DFT results

compound & case & functional & monoclinic cell angle [°] & V/N_cation [Å³] \\
\hline
P21/c ZrO2 with 9.38% of the cations replaced by Ga and 9.38% by V & zero stress, one Zr26Ga3V3O64 special quasirandom structure (SQS) & r2SCAN+rVV10 & 97.8 & 34.50 \\